Computed values

When the neutral Y$_{Sc}$ defect (site 2 of 4) in YSc$_4$AlN$_6$ [Cm] (24-atom host supercell) is calculated with r2SCAN meta-GGA, the average outward breathing displacement of the defect's nearest neighbours is 0.064 Å and the maximum atomic displacement in the host lattice is 0.068 Å.

When the neutral v$_{F}$ defect (site 2 of 3) in FrY$_2$F$_7$ [Cmmm] (30-atom host supercell) is calculated with DFT (PBEsol), the average outward breathing displacement of the defect's nearest neighbours is -0.003 Å and the maximum atomic displacement in the host lattice is 0.026 Å.

We ran r2SCAN meta-GGA on the neutral As$_{In}$ defect (site 2 of 3) in In$_3$Al$_3$PAs$_5$ [P1] (36-atom host supercell) and found that its average outward breathing displacement of the defect's nearest neighbours is -0.008 Å and its maximum atomic displacement in the host lattice is 0.147 Å.

We ran DFT (PBEsol) on a neutral As vacancy (site 3 of 3) in Ga6Al2As3Sb5 [Pm] (32-atom cell) and found that its average outward breathing displacement of the defect's nearest neighbours is -0.419 Å and its maximum atomic displacement in the host lattice is 0.807 Å.

When a neutral Mo vacancy in MoAs2 [Cmc21] (36-atom cell) is calculated with r2SCAN meta-GGA, the average outward breathing displacement of the defect's nearest neighbours is -0.040 Å and the maximum atomic displacement in the host lattice is 0.210 Å.

When the neutral Al$_{Ti}$ defect in TiCo$_5$Al$_4$ [P4/mmm] (40-atom host supercell) is calculated with DFT (PBEsol), the average outward breathing displacement of the defect's nearest neighbours is 0.013 Å and the maximum atomic displacement in the host lattice is 0.021 Å.

We ran r2SCAN meta-GGA on the neutral Al$_{Sc}$ defect (site 1 of 2) in Sc$_3$InAl$_2$N$_6$ [P2/m] (24-atom host supercell) and found that its average outward breathing displacement of the defect's nearest neighbours is -0.080 Å and its maximum atomic displacement in the host lattice is 0.118 Å.

We ran r2SCAN meta-GGA on the neutral v$_{O}$ defect (site 1 of 2) in Zr$_8$CO$_3$ [C2/m] (36-atom host supercell) and found that its average outward breathing displacement of the defect's nearest neighbours is 0.041 Å and its maximum atomic displacement in the host lattice is 0.056 Å.

When the neutral In$_{Ti}$ defect (14-fold site) in Ti$_5$InGa$_2$ [I4/mcm] (32-atom host supercell) is calculated with r2SCAN meta-GGA, the average outward breathing displacement of the defect's nearest neighbours is 0.049 Å and the maximum atomic displacement in the host lattice is 0.123 Å.

We ran r2SCAN meta-GGA on a neutral Ta-on-Nb antisite in Ta4Nb [I4/m] (25-atom cell) and found that its average outward breathing displacement of the defect's nearest neighbours is 0.012 Å and its maximum atomic displacement in the host lattice is 0.022 Å.

When the neutral v$_{Ni}$ defect in beta-UNiO$_4$ (24-atom host supercell) is calculated with DFT (PBEsol), the average outward breathing displacement of the defect's nearest neighbours is 0.151 Å and the maximum atomic displacement in the host lattice is 0.232 Å.

When the neutral v$_{Br}$ defect (next to 1 Br) in Cs$_2$AuBr$_7$ [I4/mmm] (30-atom host supercell) is calculated with r2SCAN meta-GGA, the average outward breathing displacement of the defect's nearest neighbours is -2.355 Å and the maximum atomic displacement in the host lattice is 2.355 Å.